{"formula": "monoclinic Y2NiF8(110)", "sg": "C2/m, No. 12", "case": "slab thickness = 5.5 Å", "xc": "r²SCAN+rVV10", "surface energy per unit area [J/m^2]": 1.27}
{"formula": "ZrTiMoCu", "sg": "F-43m", "case": "neutral Ti-on-Mo antisite, 32-atom cell, from the pure elements", "xc": "r2SCAN meta-GGA", "ΔE_f [eV]": 0.56}
{"formula": "orthorhombic Sn2Pb3STe4", "sg": "Imm2, No. 44", "xc": "mBJ", "remark": "doubtful", "m_e* [mₑ]": 0.34}
{"formula": "Ge", "sg": "P-3m1", "case": "Be substituting for Ge, 1 in 36", "xc": "PET-OMat-S (machine-learned potential)", "ΔE_sub [eV]": 0.93}
{"formula": "tetragonal Fe2PdNi2(100)", "sg": "P4/mbm, No. 127", "case": "slab thickness = 6.7 Å", "xc": "r2SCAN meta-GGA", "WF [eV]": 4.24}
{"formula": "orthorhombic Sr2Cu4ZnSi3", "sg": "C222, No. 21", "case": "substitutional Ge impurity at the Si site (4-fold site), substitution level 1/9", "xc": "OFR2", "D(E) averaged from about 0.4 eV below to about 0.4 eV above E_F [states/eV per atom]": 0.404}
{"formula": "tetragonal InGa5Al2N8", "sg": "P-4m2, No. 115", "case": "substitutional C impurity at the N site (next to 1 Al and 3 Ga), substitution level 1/16", "xc": "MACE-MPA-0 (machine-learned potential)", "ΔE_sub [eV]": 2.75}
{"formula": "monoclinic AuCuTeSe3", "sg": "P2_1/m, No. 11", "case": "substitutional Sb impurity at the Te site, substitution level 1/4", "xc": "r²SCAN+D3(BJ)-ATM+SOC", "remark": "doubtful: it includes the strain energy of another functional's geometry", "ΔE_sub [eV]": 0.64}
{"formula": "Y8C3N", "sg": "R-3m", "xc": "r2SCAN meta-GGA", "formation enthalpy [eV per atom]": -0.68}
{"formula": "orthorhombic TlHgCl3", "sg": "Pnma, No. 62", "case": "substitutional Pb impurity at the Tl site, substitution level 1/8", "xc": "r2SCAN meta-GGA", "a-axis length [Å]": 9.132, "cell parameter along the b axis [Å]": 4.440, "c lattice constant [Å]": 14.07, "avg. dopant–NN distance (8 neighbors) [Å]": 3.206, "relative change in mean atomic volume [%]": -0.020}
{"formula": "monoclinic K2HSBr(010)", "sg": "P2_1/m, No. 11", "case": "slab thickness = 12.0 Å", "xc": "mBEEF", "conduction band minimum below the vacuum level [eV]": 1.53}
{"formula": "trigonal Co2PdNi", "sg": "P3m1, No. 156", "xc": "LAK", "remark": "doubtful: it includes the strain energy of another functional's geometry", "formation enthalpy [eV per atom]": 0.09}
{"formula": "tetragonal Ni4Zn3Ge", "sg": "I4/mmm, No. 139", "xc": "r2SCAN meta-GGA", "mean atomic volume [A^3/atom]": 11.7}
{"formula": "tetragonal Ca2Pt3CuAs4", "sg": "P-4m2, No. 115", "case": "neutral vacancy on the As sublattice (site 1 of 3), 30-atom simulation cell, with respect to the elemental phases", "xc": "r²SCAN+SOC", "remark": "doubtful: it includes the strain energy of another functional's geometry", "ΔE_f [eV]": 0.67}
{"formula": "orthorhombic Ta2Ni2GeSi", "sg": "Pmc2_1, No. 26", "case": "substitutional Al impurity at the Si site, substitution level 1/4", "xc": "HSE06 hybrid DFT", "remark": "doubtful: it includes the strain energy of another functional's geometry", "ΔE_sub [eV]": 1.18}
{"formula": "tetragonal In4SbSe3", "sg": "I4/mmm, No. 139", "case": "neutral vacancy on the Se sublattice (site 1 of 2), 32-atom simulation cell, with respect to the elemental phases", "xc": "r²SCAN+SOC", "remark": "doubtful: it includes the strain energy of another functional's geometry", "ΔE_f [eV]": 1.89}
{"formula": "BaIrIn2", "sg": "Cmcm", "case": "(001) surface, 4.0 Å film", "xc": "r²SCAN+SOC", "D(E) averaged from about 0.2 eV below to about 0.2 eV above E_F [states/eV per atom]": 0.879}
{"formula": "tetragonal Ag2InBSe4", "sg": "I-4, No. 82", "case": "substitutional Ti impurity at the In site, substitution level 1/4", "xc": "PET-OMat-S (machine-learned potential)", "ΔE_sub [eV]": -0.61}
{"formula": "ZrGeO4", "sg": "I41/a", "case": "Rh substituting for Zr, 1 in 8", "xc": "SCAN+rVV10", "total magnetization of the cell [μB]": 0.999, "maximum spin magnetic moment on a single atom [μB]": 0.656}
{"formula": "tetragonal V2CoPd(110)", "sg": "P4/mmm, No. 123", "case": "slab thickness = 5.5 Å", "xc": "HSE12s", "theoretical energy gap [eV]": 0.00}
{"formula": "rhombohedral Na4BaAs2(10-11)", "sg": "R-3m, No. 166", "case": "slab thickness = 12.8 Å", "xc": "HSE06 hybrid DFT", "surface energy per unit area [J/m^2]": 0.41}
{"formula": "CsSnSb", "sg": "P63mc", "case": "(11-20) surface, 6.7 Å film", "xc": "r2SCAN meta-GGA", "surface energy per unit area [J/m^2]": 0.23}
{"formula": "rhombohedral Na4InRh3Se8", "sg": "R-3m, No. 166", "xc": "HSE06 hybrid DFT", "harmonic mean of the directional hole effective masses [mₑ]": 0.710, "energy of mixing ΔE_mix (reference states: NaRhSe2 and NaInSe2, both in space group R-3m) [meV per atom]": 17.06}
{"formula": "monoclinic GdNbO4", "sg": "P2/c, No. 13", "xc": "DFT (PBEsol)", "a-axis length [Å]": 5.136, "cell parameter along the b axis [Å]": 5.456, "c lattice constant [Å]": 5.329, "D_calc [g/cc]": 7.029, "mean distance to the closest neighbouring atom [Å]": 1.973, "β (conventional cell) [degrees]": 96.36}